Cu2 Mg1 O5 Zn2 (No. 160) by DFT-PBEsol (remark: without LO-TO splitting) -> ω_max(Γ) 572 cm-1
Li1 Ni1 Sc1 Si1 (No. 216) by PET-OMat-S (machine-learned potential) (remark: without LO-TO splitting) -> ω_max(Γ) 451 cm-1
Ba2CaTe3 (P-3m1) by SevenNet-l3i5 (machine-learned potential) (remark: without LO-TO splitting) -> ω_max(Γ) 157 cm-1
La3 O1 Zn1 (No. 221), on the lattice of MgLa3O by vdW-DF2 (remark: without LO-TO splitting) -> ω_max(Γ) 292 cm-1